r2SCAN+rVV10 gives AlEt3 adsorbed on Ge(100)-(2×1), with one OH and one H on each dimer, and every OH on the same side of the row (coverage 0.78 per nm², reacted: split into AlC4H11O (with OH from the surface, on O) and C2H5 (on Ge), 1 Al-C bond opened) (remark: not checked against measurements; counts from the monomer, though the vapour can be largely dimers; other products may be lower) a reactive adsorption energy E_ads vs. gas-phase adsorbate (more negative = stronger binding) of -2.89 eV.